Simulation summary

Cr5Te6Se2 in C2/m by r2SCAN => nearest neighbours (Cr–Se) 2.48 Å, nearest neighbours (Cr–Te) 2.73 Å
Rb4SnO3 in Cc by r²SCAN+rVV10 => nearest neighbours (Sn–O) 2.03 Å, nearest neighbours (Rb–O) 2.72 Å